Simulation summary

| crystal | space group | case | theory | remark | surface energy [J/m²] |
|---|---|---|---|---|---|
| Ga3NbZr4 | I4/mcm | (100) surface plane | r2SCAN | - | 1.94 |
| Ti3Se4 | P63/m | (21-31) surface plane | PBEsol | - | 0.82 |
| AlCo3Sc2 | R-3m | (11-23) surface plane | r2SCAN+rVV10 | - | 2.17 |
| Ca2Pt7HgP3 | I-4m2 | (118) surface | r2SCAN | - | 1.16 |
| Bi7Pd8RhY8 | F-43m | (110) surface plane | r2SCAN | - | 1.06 |
| In3Ir2 | P-3m1 | (11-20) surface plane | r2SCAN | - | 1.16 |
| CaGeF6 | R-3 | (01-12) surface | r2SCAN | - | 0.38 |
| Cu2GaTe3 | Cc | (021) surface | r2SCAN+rVV10 | - | 0.61 |
| CoMoP | Pnma | (210) surface plane | r2SCAN | - | 2.04 |
| LiNbO3-type ZnPbO3 | - | (10-17) surface plane | r2SCAN+rVV10 | may be polar | 1.49 |
| YPt8P2 | C2/m | (11-2) surface | r2SCAN | - | 1.55 |
| BaIn4 | I4/mmm | (112) surface | r2SCAN | - | 0.50 |
| scandium tellurate (Sc2TeO6) | P42/mnm | (201) surface plane | r2SCAN | - | 1.48 |
| InVO4 | I41/amd | (101) surface | r2SCAN | - | 0.75 |
| Ni2As | Cmc21 | (131) surface, no spin | r2SCAN | - | 1.19 |
| AgCu4Zr | F-43m | (311) surface plane | PBEsol | - | 1.93 |